Computed values

* Fe3Co8Ni2 (space group C2/m): GGA-PBEsol spin polarisation near the Fermi level -45.22 %, largest spin moment on one atom 2.539 μB
* Ba2SrV3O9 (space group P-3m1, #164): GGA-PBEsol (remark: doubtful: the k-mesh, or the interpolation on it, may be too coarse) spin polarisation near the Fermi level 9.34 %, largest spin moment on one atom 0.147 μB
* Heusler NbCo2Al (space group Fm-3m, #225): HSE06 hybrid DFT (remark: doubtful) spin polarisation near the Fermi level 38.48 %
* Hf4ZrCo5 (space group P4/mmm, #123), (110) surface plane, film thickness 4.4 Å: HSE06 hybrid DFT spin polarisation near the Fermi level -33.47 %
* Co2NiCu3 (space group P3m1, #156), point defect Fe_Cu (site 1 of 6), x_Fe = 16.7%: GGA-PBEsol (remark: doubtful: the cells may be in different spin or electronic states, so their differences needn't come from the stated change) spin polarisation near the Fermi level -39.67 %, net spin moment of the cell 8.867 μB
* Gd2Au2Sn (space group P4/mbm), (100) surface, 3.9 Å film: r2SCAN meta-GGA spin polarisation near the Fermi level 25.84 %, largest spin moment on one atom 6.889 μB
* Sc3RhCo2 (space group P4/mmm, #123): r2SCAN meta-GGA spin polarisation near the Fermi level 19.92 %, largest spin moment on one atom 1.124 μB
* Ba3Hf2VO9 (space group P-3m1, #164), point defect Vac_O^{0} (next to 2 Hf), simulation box of 30 atoms: HSE06 hybrid DFT spin polarisation near the Fermi level 95.63 %, net spin moment of the cell 4 μB, largest spin moment on one atom 1.559 μB
* CmSe2 (space group P4/nmm, #129): GGA-PBEsol (remark: doubtful) spin polarisation near the Fermi level -18.75 %
* Sr4MnSnO8 (space group P4/mmm, #123), point defect N_O (next to 1 Sn), 1-in-16 replacement: GGA-PBEsol (remark: not the ground state; doubtful) spin polarisation near the Fermi level 86.96 %
* Co5Cu2Al7 (space group P4/mmm, #123), point defect Ir_Co (site 2 of 3), x_Ir = 20%: HSEsol spin polarisation near the Fermi level 4.00 %, net spin moment of the cell 2.812 μB, largest spin moment on one atom 1.045 μB
* MnPt2Zn8 (space group Immm), (010) surface, 10.5 Å film: optB88-vdW (remark: not the ground state; doubtful) spin polarisation near the Fermi level -18.74 %
* La3Cu2BiO8 (space group P4mm): r2SCAN+rVV10 spin polarisation near the Fermi level -0.89 %, largest spin moment on one atom 0.035 μB
* Fe3Co2Ni7 (space group C2, #5), (001) surface plane, film thickness 6.0 Å: r2SCAN meta-GGA (remark: doubtful) spin polarisation near the Fermi level -80.62 %
* MnPd2Ga, (100) film, about 8 Å thick ({110} on the underlying tetragonal axes), with In for the outermost Ga: r2SCAN meta-GGA (remark: doubtful) spin polarisation near the Fermi level -10.28 %
* VTe4 (space group P4/nbm, #125), nanosheet, 1-layer-thick film: r2SCAN+D3(BJ) (remark: doubtful) spin polarisation near the Fermi level 30.92 %